First-principles data

Cu2O (Pn-3m), Ni on Cu's site; r2SCAN with HSE06 band edges (remark: a further charge may be stable; this method missed its lab check); highest thermodynamically stable charge state 0.00 e; lowest thermodynamically stable charge state -1 e
anatase TiO<sub>2</sub>, Zn<sub>i</sub> defect; DD-RSH-CAM (remark: a lower state may be missing; this method missed its lab check); double donor level (+2/+1) above E<sub>v</sub> 4.24 eV; double donor level (+2/+1) below E<sub>c</sub> 0.42 eV